DFT results

Sc2Nb2Al3GaSb4 in Cm by DFT (PBE) (remark: doubtful: it includes the strain energy of another functional's geometry) → ΔE_mix vs. Amm2 ScNbGa2Sb2 and Amm2 ScNbAl2Sb2 16.73 meV atom⁻¹